| formula | space group | method | bulk modulus [GPa] |
|---|---|---|---|
| Cd$_3$Hg$_2$SeTe$_4$ | R3m | Stillinger-Weber (force field) | 45 |
| GaAlB3N5 | R3m | SevenNet-l3i5 (machine-learned potential) | 266 |
| Ba1 N2 Ti1 | P4/nmm, No. 129 | SevenNet-0 (machine-learned potential) | 95 |
| MgCdO$_2$ | R3m | GGA-PBEsol | 108 |
| NaSnGaF$_6$ | P3 | rVV10 | 28 |
| Nb$_3$Pd | Pm$\bar{3}$n | GGA-PBEsol | 203 |
| SrMg$_3$La$_2$ | P4/mmm | GGA-PBEsol | 30 |
| CaCu$_3$B | P4mm | HSE | 96 |
| Au$_3$TaTe$_4$ | P$\bar{4}$3m | GGA-PBEsol | 30 |
| Al$_4$NP$_3$ | Amm2 | GGA-PBEsol | 98 |
| TiCo$_3$B | Pm$\bar{3}$m | HISS | 272 |
| BaMgNF | P4/nmm | PET-MAD-S 1.6+D3(BJ) (machine-learned potential) | 67 |
| In$_5$GaAs$_3$Sb$_3$ | P3m1 | GGA-PBEsol | 49 |
| SrPtSb$_2$ | Cmmm | HISS | 53 |
| MgZn$_4$SeTe$_4$ | Imm2 | MACE-MPA-0 (machine-learned potential) | 45 |
| SiGeN$_2$ | Pmn2$_1$ | GGA-PBEsol | 135 |
| CdWN$_2$ | P6$_3$/mmc | PET-OMAD-S (machine-learned potential) | 220 |
| MgInZr$_8$Au$_2$ | I4/mmm | GGA-PBEsol | 99 |
| Ca$_2$ZnO$_3$ | Immm | SevenNet-l3i5 (machine-learned potential) | 98 |
| SrHN | I4mm | PET-OMAD-S (machine-learned potential) | 60 |
| ZrRu$_6$Si$_4$ | P$\bar{6}$m2 | MACE-MPA-0 (machine-learned potential) | 229 |
| VSTe | P3m1 | r2SCAN+D3(BJ) | 30 |
| MgYSn$_2$ | P4/mmm | GGA-PBEsol | 61 |
| K2MgZnF6 | Fm-3m | PET-MAD-S 1.6 (machine-learned potential) | 82 |